Computed values

Y$_{5}$Sb$_{4}$S (space group I4/m, tetragonal), (110)-oriented surface, top layer YSb, then Sb
functional: r2SCAN+rVV10
outer atoms move out from slab middle (Y): -0.27 Å
outer atoms move out from slab middle (Sb): 0.16 Å

NaPrO$_{2}$ (space group I4$_{1}$/amd, tetragonal), antisite praseodymium on the sodium sublattice (PrNa)
functional: DD-RSH-CAM
remark: further charges may be stable; 4f levels left out
transition level above valence band (+2/+1): 5.57 eV
transition level below conduction band (+2/+1): 0.73 eV
transition level above valence band (+1/0): 5.82 eV
transition level below conduction band (+1/0): 0.48 eV

Be$_{2}$PN$_{3}$ (space group Cmc2$_{1}$, orthorhombic)
functional: r2SCAN with HSE06 band edges
p type limit above valence band: 0.96 eV
n type limit below conduction band: 1.60 eV

rutile SnO2 (space group P42/mnm), F on O's site, in the growth that favours it most
functional: r2SCAN with HSE06 band edges
formation energy with Fermi level at valence band top (charge +1): -2.42 eV
formation energy with Fermi level at valence band top (charge 0): 0.40 eV

ordered ZnGe$_{0.5}$Si$_{0.5}$P$_{2}$ (space group I$\bar{4}$, tetragonal), neutral missing silicon atom (VSi), in the silicon-rich limit
functional: r²SCAN
remark: ends as P on Si's site beside a vacancy of P
formation energy: 2.61 eV

Mo3Al2C (space group P4132), dilute P solute
functional: r²SCAN
remark: it replaces C; with a chemical potential of -0.12 eV for the replaced atom
heat of solution from its element: -0.33 eV

indium vanadate-V, (010)-oriented surface, top layer 2 O, then V
functional: r²SCAN
outer atoms move out from slab middle (O): 0.08 Å

La$_{2}$MgNi$_{2}$ (space group P4/mbm, tetragonal), (201)-oriented surface, top layer Ni, then La
functional: r²SCAN
tensile surface stress averaged over directions: 0.3 N/m

alumotantite (aluminum tantalate), silicon-for-aluminum substitution (SiAl)
functional: r2SCAN with HSE06 band edges
remark: further charges may be stable
zero phonon line (hole capture at charge 0): 4.47 eV
relaxation energy (hole capture at charge 0): 0.78 eV
mean phonon energy (hole capture at charge 0): 93 meV
lower bound on the Huang Rhys factor (hole capture at charge 0): 8.4
classical barrier to nonradiative capture (hole capture at charge 0): 4.38 eV
emission peak if radiative (hole capture at charge 0): 3.69 eV

Cu2SiTe3 (space group Cc)
functional: r2SCAN+rVV10 with HSE06 band edges
p type limit above valence band: -0.70 eV
n type limit below conduction band: 0.59 eV

SrCa$_{2}$Bi$_{2}$ (space group P$\bar{3}$m1, trigonal), (10$\bar{1}$1)-oriented surface, top layer Ca, then Bi, from the bulk band edges
functional: r2SCAN+rVV10
electron affinity: 1.99 eV

ordered Cu$_{2}$Cd$_{0.5}$Zn$_{0.5}$SnS$_{4}$ (space group P$\bar{4}$2m, tetragonal), hydrogen interstitial (H$_{i}$)
functional: r2SCAN with HSE06 band edges
remark: further charges may be stable
transition level above valence band (+1/-1): 1.06 eV
transition level below conduction band (+1/-1): 0.07 eV

BaMnB$_{2}$O$_{5}$ (space group P2$_{1}$/c, monoclinic)
functional: r2SCAN+U
formation energy: -2.78 eV per atom

Cu$_{2}$TiTe$_{3}$ (space group C2/m, monoclinic), titanium interstitial (Ti$_{i}$), growth conditions giving the lowest defect formation energy
functional: r2SCAN with HSE06 band edges
remark: further charges may be stable
formation energy with Fermi level in mid gap: 1.01 eV

ErCuSn (space group P6$_{3}$/mmc, hexagonal), (11$\bar{2}$1)-oriented surface, top layer Er, then CuSn
functional: r²SCAN
work function: 3.40 eV

C$_{22}$H$_{24}$CuN$_{4}$O$_{4}$ (space group P$\bar{1}$, triclinic), (111)-oriented surface, top layer H, then half a plane of H, half a plane of H and NH
functional: r2SCAN+rVV10
surface energy: 0.17 J/m²